DFT results

A complex of substitutional platinum and carbon at an interstitial site (Pt<sub>Si</sub>–C<sub>i</sub>) in elemental silicon (overall spin moment 1 μB when the defect charge is +1, 0 μB when it is 0, metastable arrangement when it is +1) was studied in DD-r²SCAN (remark: the same atoms are lower as another defect; the spin is unsure), where its total mass-weighted distortion ΔQ (+1/0) equals 1.39 amu^½ Å and its largest atomic displacement between the +1 and 0 charge states equals 0.10 Å.
Within LDA on r²SCAN+rVV10 geometries, a freestanding HfO<sub>2</sub> membrane with (011) faces and 8 cation layers, derived from the monoclinic P21/c polymorph (adsorbate: O as peroxide, atoms added per face per cell: 3, cell area: 37 Å²) (remark: not checked against measurements) is found to have a size of the vacuum-level shift from one face to the other of 0.00 eV.
Within transition-state theory with Eckart tunneling on r²SCAN-D4//ωB97X-D3(BJ), the abstraction reaction SiH<sub>2</sub>I<sub>2</sub> + SiCl<sub>3</sub> → SiH<sub>2</sub>I + SiCl<sub>3</sub>I in the gas phase is found to have a base-10 logarithm of the limiting high-pressure rate constant k<sub>∞</sub> in cm³ molecule⁻¹ s⁻¹ at 100 °C of -14.4, a base-10 logarithm of the limiting high-pressure rate constant k<sub>∞</sub> in cm³ molecule⁻¹ s⁻¹ at 200 °C of -14.4, a base-10 logarithm of the limiting high-pressure rate constant k<sub>∞</sub> in cm³ molecule⁻¹ s⁻¹ at 300 °C of -14.4 and a base-10 logarithm of the limiting high-pressure rate constant k<sub>∞</sub> in cm³ molecule⁻¹ s⁻¹ at 400 °C of -14.3.
An O atom (bonded to 3 Ga; 2.68 Å from the defect) at interstitial H (charge -1; as a hydroxyl; nearest metals Ga at 2.4 Å, Ga at 2.4 Å, Ga at 2.6 Å, Ga at 2.6 Å and Ga at 2.6 Å) in non-crystalline Ga<sub>2</sub>O<sub>3</sub> was studied in r²SCAN (remark: not checked against measurements; a learned potential made the glass; metals trap two of the electrons; includes a lasting rearrangement of the glass; without the cell's charged background, about 0.2 eV higher per unit of positive charge; with the core hole its sign may differ), where its initial-state O 1s core-level shift (CLS) from the mean O binding energy in the defect-free film equals -0.33 eV and its O 1s binding energy shift in the initial-state approximation, relative to the same atom without the defect equals -0.18 eV.
the HfSi(210) surface reaction SiH<sub>2</sub>Br<sub>2</sub>* → SiHBr<sub>2</sub>* + H* (Si-terminated slab, cell edges b < c < a) was studied in harmonic transition-state theory on rev-vdW-DF2 (remark: this method missed its lab check on barriers; it probably has a faster way to split), where its log10 of the forward rate constant in s⁻¹ at 200 °C equals 9.0, its log10 of the forward rate constant in s⁻¹ at 300 °C equals 9.7, its log10 of the forward rate constant in s⁻¹ at 400 °C equals 10.2, its log10 of the backward rate constant in site⁻¹ s⁻¹ at 300 °C and unit coverages equals 7.9 and its log10 of the reaction probability per gas-surface collision at 300 °C equals 0.0.
Within r²SCAN, a complex of germanium-site boron and the silicon vacancy (BGe–VSi) in zinc-blende SiGe (space group F-43m, no. 216) (an ordered alloy, charge 0, C3v symmetry, local vibrational mode: the highest of 3, 2-fold degenerate) (remark: a nearby empty level may soften the modes too much; may depend on the cell's size and k-points) is found to have a wave number within the harmonic approximation of 682 cm⁻¹ and a harmonic vibrational frequency with the defect's ¹¹B replaced by ¹⁰B of 708 cm⁻¹.
conversion of the ring species cyclo[C(CHO)CHCHCHCH]* to cyclo[C(CO)CHCHCHCH]* with release of H* onto Pt(111) was studied in r²SCAN+rVV10//rev-vdW-DF2 (remark: the same calculation in rev-vdW-DF2 missed its lab check), where its E<sub>a</sub> from the adsorbed reactant equals 0.57 eV.
Within ωB97M-V/SMD//B3LYP-D4 with 12 explicit outer waters, aqueous [Rh(NH3)4(H2O)2]³⁺ (octahedral, singlet) is found to have a total charge on the outer waters from IAO population analysis of 0.55 e.
Within HSE06 + one-dimensional multiphonon theory, oxygen-site phosphorus (PO) in zinc monoxide (total spin moment of 1 μB in the +4 charge state and 0 μB in the +3 charge state) (remark: it has rearranged away from the named sites; one charge is never the lowest (negative U); the same atoms are lower as another defect; an unsure charge correction; one vibration describes it poorly; the repulsion is overstated; such values missed their lab check badly, and real capture can be far faster) is found to have a direct MPE hole capture cross section at 300 K (initial charge +3) of 5e-23 cm², a direct MPE hole capture cross section at 450 K (initial charge +3) of 5e-22 cm², a direct multiphonon hole capture coefficient at 300 K for the defect in charge state +3 of 4.5e-16 cm³/s and an E<sub>a</sub> of the hole-capture cross-section σ<sub>p</sub>(T) around 300 K (initial charge state q = +3) of 0.16 eV.
Aluminum-site nickel (NiAl) in aluminium arsenide (1×10^20 uncharged defects per cm³, each with 3 unpaired electrons) was studied in PBEsol (partly with r²SCAN force constants) + T-matrix and Boltzmann transport (remark: the same calculation in r2SCAN missed its lab check; leaves out scattering by the defect's spin or reorientation), where its κ<sub>ph</sub> at 300 K for a 20 nm phonon-boundary scattering length equals 6.85 W/(m·K), its κ<sub>ph</sub> at 300 K for a 100 nm phonon-boundary scattering length equals 15.3 W/(m·K) and its κ<sub>ph</sub> at 300 K for a 1000 nm phonon-boundary scattering length equals 30.8 W/(m·K).
Within detailed balance with unit sticking on optB88-vdW//rev-vdW-DF2, CH<sub>3</sub>NH<sub>2</sub> on Al-terminated D0₂₃-ZrAl<sub>3</sub>(110) (remark: the same calculation in rev-vdW-DF2 missed its lab check on binding energies) is found to have a common logarithm of the desorption rate coefficient k<sub>des</sub> in s⁻¹ at 200 °C of 5.2, a common logarithm of the desorption rate coefficient k<sub>des</sub> in s⁻¹ at 300 °C of 7.1 and a common logarithm of the desorption rate coefficient k<sub>des</sub> in s⁻¹ at 400 °C of 8.4.
The ligand transfer F* + GeCl4 → Cl* + GeFCl3, which hands Cl to a top Ga atom (originally bonded to 5 F) on fivefold site of GaF<sub>3</sub>(01-12) (simulation cell with a 2.01 nm² cross-section parallel to the surface) was studied in RPBE//r²SCAN+rVV10 (remark: not checked against measurements), where its energy of the most strongly bound state found relative to the separated reactants equals -0.13 eV.
An O atom (bonded to 4 In; 2.88 Å from the defect) at an O vacancy holding two H (charge 0; as two H on metals; the missing O was bonded to 3 In; nearest metals In at 2.0 Å, In at 2.1 Å, In at 2.2 Å, In at 3.3 Å and Zn at 3.3 Å) in indium zinc oxide (amorphous, 5 In per 1 Zn) was studied in HSE06 on r²SCAN geometries (remark: such values missed their lab check; a learned potential made the glass), where its ¹⁷O quadrupole coupling C_Q (eQV_zz/h) equals -3.37 MHz.
An ordered monolayer of the carboxylic acid C12H22O2 (R-COOH → RCOO* + H*, R = undec-10-enyl, H* on a surface anion) on clean TiO<sub>2</sub> anatase (101) (3.45 × 10¹⁴ molecules/cm², 2 per cell) was studied in rev-vdW-DF2 (remark: this kind of calculation missed its lab check; such changes were mostly too negative), where its work function shift ΔΦ on coating (vacuum-level step, excluding band bending) equals -0.99 eV.
Sc migration by the vacancy mechanism in WSi2 (space group I4/mmm) (on W's site, paired with a vacancy of W) was studied in RPBE on r²SCAN geometries (remark: not checked against measurements; an upper bound; activation energies built on it missed their lab check), where its E<sub>m</sub> in the (001) plane equals 6.39 eV, its upper limit on the migration energy for diffusion in all three dimensions equals 9.18 eV and its highest transition-state energy among the impurity hops, referenced to the ground-state impurity–vacancy complex equals 3.75 eV.
An O atom (bonded to 2 Ga and 1 Zn; 3.55 Å from the defect) at interstitial H (charge +1; as a hydroxyl; nearest metals Ga at 2.4 Å, Zn at 2.6 Å, Ga at 2.7 Å, Ga at 2.9 Å and Zn at 3.0 Å) in In-Ga-Zn oxide (amorphous, 1:3:2 metal atomic ratio) was studied in r²SCAN (remark: not checked against measurements; a learned potential made the glass; without the cell's charged background, about 0.2 eV higher per unit of positive charge; with the core hole its sign may differ), where its initial-state O 1s core-level shift (CLS) from the mean O binding energy in the defect-free film equals 0.48 eV and its O 1s binding energy shift in the initial-state approximation, relative to the same atom without the defect equals -0.04 eV.
interstitial C near the interface of SiO2 on 4H-SiC(11-20) (4.7 Å into the amorphous SiO2 from interface 1, bonded to 2 O + 1 Si at charge +2, bonded to 1 O + 2 Si at charge -2) was studied in r²SCAN (remark: one site in one model; includes a wider rearrangement of the stack; the defect moves or rebonds away from this site; not converged with the cell's size; its depth differs with its charge; the same calculation in HSE06 missed its lab check), where its effective correlation energy U_eff at charge state 0 equals 1.81 eV.
Within HSE06, Hf on Mo's site beside an adatom of H in free-standing monolayer 2H-MoTe2 (remark: the same atoms are lower as another defect; such sites, shapes and spins missed their lab check) is found to have a d<sub>min</sub>(H–Hf) in charge state -1 of 1.97 Å and a net Bader charge of H in the -1 charge state of -0.24 e.
Within ωB97M-V//ωB97X-D3(BJ), the gas-phase dissociative electron attachment e⁻ + Zr(SiH3)(NMe2)3 → Zr(SiH3)(NMe2)2 + NMe2⁻ (remark: not checked against measurements) is found to have a thermodynamic threshold (T = 0 K) of 3.58 eV.
An O atom (neighbours Ga at 1.85 Å (which has 4 O), Ga at 1.93 Å (5 O), Ga at 1.99 Å (4 O); 2.76 Å from the defect) at an O vacancy holding one H (charge 0; as H on metal; the missing O was bonded to 3 Ga; nearest metals Ga at 1.8 Å, Ga at 2.1 Å, Ga at 2.1 Å, In at 3.2 Å and Ga at 3.4 Å) in indium gallium oxide (amorphous, 1 In per 5 Ga) was studied in r²SCAN (remark: a learned potential made the glass; it may ionize in a larger cell; this form is never the stable one in HSE06), where its s-projected atomic spin population (PAW sphere) equals 0.008 electrons and its p-orbital spin population in the atom's PAW sphere equals 0.027 electrons.
Within HSE06, amorphous indium silicon oxide (In:Si = 5:1 in atomic ratio) with interstitial hydrogen (N = 155 atoms, sample 2, E<sub>F</sub> − E<sub>CBM</sub> = 0, with respect to ½H<sub>2</sub>) (remark: a learned potential made the glass; the activation energy is too high, to judge by measurements on In-Ga-Zn oxides) is found to have a formation energy of the most stable site plus percolation barrier for migration, charge +1 of -0.18 eV.
The etch step (*O)2SiF2 + HF(g) + NH3(g) → (*O)SiF3 + *OH + NH3(g) (HF breaking the Si-O back bond, with NH3 as the proton's relay; once the site has reacted with 1 HF) on amorphous SiO<sub>2</sub> surface bearing 1.4 free OH groups per square nanometer (central Si with r(Si–F) = 1.58, 1.58 Å and r(Si–O) = 1.59, 1.60 Å before reaction, scissile bond 1.60 Å, A<sub>cell</sub> = 1.45 nm²) was studied in rev-vdW-DF2//r²SCAN+rVV10 (remark: not checked against measurements; a better way to the gas may need less; one patch of a glass that a learned potential made; one site of one small amorphous model; the surface is metastable, as it has a lower form), where its desorption energy of the gas-phase product equals 0.69 eV.
Within rev-vdW-DF2//r²SCAN+rVV10, the etch step (*NH)2(*O)Si(OH) + HF(g) + HF(g) → (*NH)2(*O)SiF + HF(g) + H2O(g) (HF replacing OH, with a second HF as the proton's relay) on amorphous Si2N2O with 1.7 NH2, 3.4 OH and 3.4 NH per nm² (at the Si that starts bonded to O at 1.62, O at 1.66, N at 1.70 and N at 1.73 Å, whose 1.62 Å bond breaks, 1.18 nm² cell) (remark: not checked against measurements; one patch of a glass that a learned potential made; one site of one small amorphous model; the surface is metastable, as it has a lower form) is found to have an E(slab with both reactants co-adsorbed) − E(slab) − ΣE(isolated molecules) of -1.68 eV.
Si substituting for Ta in a stack of amorphous Ta<sub>2</sub>O<sub>5</sub> sandwiched between TiN(001) electrodes, with 5.2 nm⁻² of excess O (interface 1, 2.7 Å from the electrode's outermost plane, site bonded to 1 N and 6 O, 8.6×10¹³ /cm²) was studied in PBEsol (remark: one site in one model), where its number of electrons transferred from the defect to the electrode (Bader) equals -0.45 and its Bader charge of the Si atom equals 3.22 e.